{"compound": "cubic gallium monoxide", "space_group": "F-43m, #216", "method": "WC", "atomic volume [Å3/atom]": 14}
{"compound": "tetragonal Y2CuIr", "space_group": "P4/mmm, #123", "method": "GGA-PBEsol", "compression modulus [GPa]": 110}
{"compound": "cubic In4Au4BiSb3", "space_group": "P-43m, #215", "method": "MACE-MPA-0 (machine-learned potential)", "atomic volume [Å3/atom]": 27}
{"compound": "rhombohedral BaLa2Pt", "space_group": "R3m, #160", "method": "HSE12s", "atomic volume [Å3/atom]": 42}
{"compound": "trigonal SrMg2N2", "space_group": "P-3m1, #164", "system": "+2% biaxial strain parallel to (0001)", "method": "r²SCAN", "strain energy per atom [meV atom⁻¹]": 7.639, "avg. in-plane stress (+ = tension) [GPa]": 4.203}
{"compound": "hexagonal WMo3S8", "space_group": "P-6m2, #187", "system": "+2.25% [1-100]/[0001] shear strain", "method": "HSE06+D3(BJ)", "remark": "without LO-TO splitting", "highest Γ-point phonon frequency [1/cm]": 506}
{"compound": "AlB3As4", "space_group": "R3m", "system": "at 10 GPa", "method": "GGA-PBEsol", "remark": "without LO-TO splitting", "highest Γ-point phonon frequency [1/cm]": 723}
{"compound": "HP-bismuth(III) oxide", "space_group": "P31c, #159", "system": "+0.8% biaxial strain parallel to (0001)", "method": "HSE", "computed electronic band gap [eV]": 2.7, "experiment": "unstrained Bi2O3 (α): band gap 2.85 eV (indirect)"}
{"compound": "tetragonal NiPt2Zn", "space_group": "P4/mmm, #123", "system": "fixed NiCu2Zn cell", "method": "GGA-PBEsol", "remark": "doubtful", "mean magnitude of the group velocity on the Fermi surface [10⁵ m/s]": 3.777}
{"compound": "tetragonal Mg3Cu2In", "space_group": "P4/mmm, #123", "system": "-0.75% biaxial strain parallel to (001)", "method": "r²SCAN", "average DOS within approximately ±0.2 eV of the Fermi level [states/eV per atom]": 0.282}
{"compound": "trigonal Ir3Si2", "space_group": "P-3m1, #164", "method": "PET-OMAD-S (machine-learned potential)", "E_f [eV atom⁻¹]": -0.6}
{"compound": "cubic LiCu3TiTe4", "space_group": "P-43m, #215", "system": "+4.5% biaxial strain parallel to (111)", "method": "HSEsol+SOC", "softest optical mode frequency at q = 0 (negative if unstable) [1/cm]": 56.81}